Computed values

compound, space group, case, functional, κ-weighted median phonon group velocity for transport along the most conductive direction [km/s], median phonon scattering time for heat-carrying modes in the direction of best heat conduction [ps]
LaYS3, P21/m, at 300 K, DFT-r2SCAN, 1.6, 5.3